DFT results

A Mo-for-Sn substitution (Mo_Sn) in strontium orthostannate (space group P4₂/ncm) (sublattice concentration 1/4) was studied in r²SCAN+rVV10, where its total magnetization of the cell equals 2 Bohr magnetons.
Within DFT (r2SCAN), the (112̄0) NiCu₄Al₂ surface (space group R3m) (film thickness 5.3 Å) is found to have an electron work function of 4.20 eV.
The (0001) surface of CoNi3Cu2 (space group P-3m1) (12.2 Å film) was studied in PET-OMat-S (machine-learned potential), where its surface energy σ equals 2.12 J m-2.
Within HSE12+SOC, ZrPdGe (space group Pnma) is found to have a calculated band-gap energy of 0.00 eV.